With DFT (r2SCAN), we obtain for a substitutional Ag impurity at the Si site (Ag_Si) (site 1 of 3) in Fe₁₁Si₅ in Pm-3m (site fraction 1/10) (remark: doubtful: it includes the strain energy of another functional's geometry) a substitution energy E_sub of 2.65 eV. With SCAN+rVV10, we obtain for a neutral vanadium-on-Mn antisite in TaVMn₂Ir₂Al₂ in P-4m2 (32 atoms per supercell, pure elements as reference) (remark: doubtful: it includes the strain energy of another functional's geometry) a defect formation enthalpy ΔHf of 0.25 eV.